DFT results

Formula	Space group	Case	Method	Defect formation energy [eV]
La₃IrPd₂Sn₃	P-62m	neutral native Sn interstitial, 27-atom cell, from the pure elements	PET-OMAD-S (machine-learned potential)	2.28
Sb₆STe₈	Cm	neutral Te antisite on the Sb site (site 2 of 4), 30-atom cell, from the pure elements	r2SCAN+D3(BJ)	1.04